When the (11-20) surface plane of hexagonal Ta4SnC2P (P-6m2) (4.9 Å slab) is calculated with r2SCAN+SOC, the density of electronic states g(E) within roughly 0.2 eV on either side of the Fermi level is 0.499 states/eV per atom.
We ran PBEsol+DMFT on a neutral F vacancy (site 1 of 5) in NaHf2VF11 (C2/m) (30-atom cell) and found that its max. long-lived d moment (PM state) is 2.971 μ_B and its max. instantaneous d moment is 3.004 μ_B.
We ran N12 on P substituting for Se (4-fold site) in PbCd3Se2Te2 (Cm) (1 in 8) (remark: doubtful) and found that its total spin magnetic moment of the cell is 0.333 μ_B and its maximum spin magnetic moment on a single atom is 0.039 μ_B.
We ran r2SCAN+rVV10 on the (001) surface plane of tetragonal Rh4Ni (I4/mmm) (18.2 Å slab) and found that its surface energy is 3.11 J/m2.
When the (11-20) surface plane of trigonal BaIrSbO6 (P312) (5.3 Å slab) is calculated with r2SCAN+D3(BJ), the IP is 5.59 eV.
We ran N12-SX on the (100) surface plane of orthorhombic CsAlH2 (Cmcm) (8.9 Å slab) and found that its calculated energy band gap is 0.53 eV.
We ran PBEsol on a neutral antimony antisite on the yttrium site (Sb(Y)) (next to 3 As and 3 Te) in rhombohedral Y8SbAs3Te4 (R-3m) (32-atom simulation cell) and found that its density of electronic states g(E) within roughly 0.4 eV on either side of the Fermi level is 0.357 states/eV per atom.
We ran r2SCAN on the (11-20) surface plane of rhombohedral Pt2NiAg (R-3m) (5.5 Å slab) and found that its calculated energy band gap is 0.00 eV.
We ran rMS-RPBEl on rhombohedral VMoMnFeAl (R3m) and found that its density of electronic states g(E) within roughly 0.4 eV on either side of the Fermi level is 0.564 states/eV per atom.
When the (010) surface plane of monoclinic NiPS (P21/c) (10.9 Å slab) is calculated with r2SCAN+rVV10, the surface energy is 0.72 J/m2.
We ran r2SCAN+rVV10 on a neutral P-on-Ga antisite (site 2 of 3) in InGa3P3As (R3m) (32-atom cell, from the pure elements) (remark: doubtful) and found that its formation energy E_f is 2.77 eV.
When Sr2AuN (R-3m) is calculated with rev-vdW-DF2, the CBM effective mass is 0.14 m_0.